{"formula": "W5Si3", "sg": "I4/mcm", "xc": "RPBE + defect scattering theory", "remark": "not checked against measurements; spin-orbit coupling would change it", "Δρ₀ per at% excess W, with W substituting on the 8h Si sublattice, dilute limit [μΩ-cm]": 56.6, "residual resistivity per at.% of excess Si, dilute limit, with W vacancies on the 4b W site [μΩ-cm]": 125}